When P on the Te site (P_Te) in ZnTe (charge -1, Td symmetry, atom: the defect's P, with 4 Zn as neighbours) is calculated with r2SCAN meta-GGA, the Einstein wavenumber ν̃_E in the stiffest direction with the remaining atoms held fixed is 311 cm⁻¹, the Einstein wavenumber along the intermediate principal axis (all other atoms fixed) is 311 cm⁻¹ and the ν̃_E (softest axis, all other atoms fixed) is 311 cm⁻¹.
When a substitutional S atom (S_Si) in Si (charge +2, Td symmetry, atom: the defect's S, with 4 Si as neighbours) is calculated with RPBE at r2SCAN's lattice, the ωE (stiffest axis, all other atoms clamped, 64-site cell, 1 k-point) is 240 cm⁻¹.
We ran r2SCAN meta-GGA on the vacancy-N pair (V_O–N_O) in cubic Sc2O3 (charge +1, C1 symmetry, atom: the defect's N, with 4 Sc as neighbours) and found that its Einstein wavenumber ν̃_E in the stiffest direction with the remaining atoms held fixed is 681 cm⁻¹, its Einstein wavenumber along the intermediate principal axis (all other atoms fixed) is 479 cm⁻¹ and its ν̃_E (softest axis, all other atoms fixed) is 359 cm⁻¹.
When interstitial H next to interstitial O in HfO2 (Pca21) (charge -3, C1 symmetry, atom: the defect's O, with 3 Hf, 4 O and 1 H as neighbours) is calculated with r2SCAN meta-GGA, the Einstein wavenumber ν̃_E in the stiffest direction with the remaining atoms held fixed is 674 cm⁻¹, the Einstein wavenumber along the intermediate principal axis (all other atoms fixed) is 607 cm⁻¹ and the ν̃_E (softest axis, all other atoms fixed) is 465 cm⁻¹.
When the vacancy-B pair (V_N–B_Al) in AlN (charge 0, Cs symmetry, atom: the defect's B, with 3 N as neighbours) is calculated with HSE06 at r2SCAN's lattice, the Einstein wavenumber ν̃_E in the stiffest direction with the remaining atoms held fixed is 664 cm⁻¹.
When S on the C site (S_C) in 4H-SiC (P63mc) (4H polytype, charge +2, C3v symmetry, atom: the defect's S, with 4 Si as neighbours) is calculated with HSE06 at r2SCAN's lattice, the Einstein wavenumber ν̃_E in the stiffest direction with the remaining atoms held fixed is 414 cm⁻¹.
We ran r2SCAN meta-GGA on the Hf-Al pair (Hf_Y–Al_Y) in cubic Y2O3 (charge 0, C1 symmetry, atom: the defect's Al, with 4 O as neighbours) and found that its Einstein wavenumber ν̃_E in the stiffest direction with the remaining atoms held fixed is 490 cm⁻¹, its Einstein wavenumber along the intermediate principal axis (all other atoms fixed) is 457 cm⁻¹ and its ν̃_E (softest axis, all other atoms fixed) is 372 cm⁻¹.
We ran r2SCAN meta-GGA on the Si-N pair (Si_Hf–N_O) in HfZrO4 (Pc) (polar orthorhombic phase, Hf and Zr in alternate (001) planes, charge +3, at a 3-fold site of O, C1 symmetry, atom: the defect's N, with 2 O and 1 Si as neighbours) and found that its Einstein wavenumber ν̃_E in the stiffest direction with the remaining atoms held fixed is 806 cm⁻¹, its Einstein wavenumber along the intermediate principal axis (all other atoms fixed) is 599 cm⁻¹ and its ν̃_E (softest axis, all other atoms fixed) is 563 cm⁻¹.
When the Ti-O pair (Ti_Mo–O_S) in 2H-MoS2 (2H polytype, at the measured lattice, charge 0, Cs symmetry, atom: the defect's O, with 1 Ti and 2 Mo as neighbours) is calculated with r2SCAN meta-GGA, the Einstein wavenumber ν̃_E in the stiffest direction with the remaining atoms held fixed is 526 cm⁻¹, the Einstein wavenumber along the intermediate principal axis (all other atoms fixed) is 468 cm⁻¹ and the ν̃_E (softest axis, all other atoms fixed) is 457 cm⁻¹.
When N on P's site next to interstitial H in zinc-blende GaP (F-43m) (charge 0, C3v symmetry, atom: the defect's N, with 1 H and 3 Ga as neighbours) is calculated with r2SCAN meta-GGA, the Einstein wavenumber ν̃_E in the stiffest direction with the remaining atoms held fixed is 829 cm⁻¹, the Einstein wavenumber along the intermediate principal axis (all other atoms fixed) is 499 cm⁻¹ and the ν̃_E (softest axis, all other atoms fixed) is 498 cm⁻¹.
When the F-Na pair (F_i–Na_Ca) in fluorite CaF2 (charge 0, Cs symmetry, atom: the defect's F, with 2 F, 1 Na and 1 Ca as neighbours) is calculated with r2SCAN meta-GGA (remark: the structure may be metastable in r2SCAN; the structure changed as it relaxed), the Einstein wavenumber ν̃_E in the stiffest direction with the remaining atoms held fixed is 456 cm⁻¹, the Einstein wavenumber along the intermediate principal axis (all other atoms fixed) is 405 cm⁻¹ and the ν̃_E (softest axis, all other atoms fixed) is 223 cm⁻¹.
When the vacancy-S pair (V_Ga–S_As) in GaAs (charge -2, C3v symmetry, atom: the defect's S, with 3 Ga as neighbours) is calculated with r2SCAN meta-GGA, the Einstein wavenumber ν̃_E in the stiffest direction with the remaining atoms held fixed is 272 cm⁻¹, the Einstein wavenumber along the intermediate principal axis (all other atoms fixed) is 272 cm⁻¹ and the ν̃_E (softest axis, all other atoms fixed) is 187 cm⁻¹.
When the S-S pair (S_C–S_C) in cubic C (Fd-3m) (charge 0, C2h but nearly D3d symmetry, atom: the other of the defect's two S, with 1 S and 3 C as neighbours) is calculated with r2SCAN meta-GGA, the Einstein wavenumber ν̃_E in the stiffest direction with the remaining atoms held fixed is 1010 cm⁻¹, the Einstein wavenumber along the intermediate principal axis (all other atoms fixed) is 494 cm⁻¹ and the ν̃_E (softest axis, all other atoms fixed) is 473 cm⁻¹.
When the Zr-N pair (Zr_Al–N_O) in sapphire (Al2O3) (charge -1, C1 symmetry, atom: the defect's N, with 3 Al and 1 Zr as neighbours) is calculated with r2SCAN meta-GGA, the Einstein wavenumber ν̃_E in the stiffest direction with the remaining atoms held fixed is 831 cm⁻¹, the Einstein wavenumber along the intermediate principal axis (all other atoms fixed) is 726 cm⁻¹ and the ν̃_E (softest axis, all other atoms fixed) is 545 cm⁻¹.
We ran HSE06 hybrid DFT on N on B's site next to a vacancy of B in h-BN (P63/mmc) (at the measured lattice, charge +2, C2v symmetry, atom: the other of the defect's two N, with 1 N and 2 B as neighbours) (remark: the defect's name may not fit its relaxed structure) and found that its Einstein wavenumber ν̃_E in the stiffest direction with the remaining atoms held fixed is 1024 cm⁻¹.
We ran r2SCAN meta-GGA on the vacancy-B pair (V_Ga–B_Ga) in GaN (charge 0, C1 symmetry, atom: the defect's B, with 4 N as neighbours) (remark: the ground state's spin is unsure) and found that its Einstein wavenumber ν̃_E in the stiffest direction with the remaining atoms held fixed is 683 cm⁻¹, its Einstein wavenumber along the intermediate principal axis (all other atoms fixed) is 624 cm⁻¹ and its ν̃_E (softest axis, all other atoms fixed) is 594 cm⁻¹.